First-principles data

We ran ωB97M-V/SMD//B3LYP-D4 with no outer waters on [Ce(C6H4NO2)(H2O)7]²⁺(aq) (capped square antiprismatic, doublet, ligand bound by 1 carboxyl O and 1 ring N; ligand, in any protonation state: picolinate) and found that its intrinsic atomic orbital charge on Ce is 1.44 e, its intrinsic atomic orbital charge on the picolinate ligand is -0.54 e, its mean intrinsic atomic orbital charge per water ligand is 0.16 e, its intrinsic atomic orbital charge on the most positive H is 0.427 e and its spin population on Ce is 1.01.